Calculations on an O atom (bonded to 1 Ga and 3 Zn; 3.44 Å from the defect) at interstitial H (charge +1; as a hydroxyl; nearest metals Zn at 2.2 Å, Ga at 2.4 Å, Zn at 2.6 Å, Zn at 2.7 Å and In at 2.7 Å) in a-InGaZnO4 cooled at a rate of 270 × 10¹² K/s with r2SCAN (remark: not checked against measurements; a learned potential made the glass; without the cell's charged background, about 0.2 eV higher per unit of positive charge; with the core hole its sign may differ) yield an initial-state O 1s binding-energy shift (relative to its element's mean in the defect-free film) of -0.15 eV and an initial-state O 1s binding-energy shift (relative to the same atom without the defect) of -0.30 eV.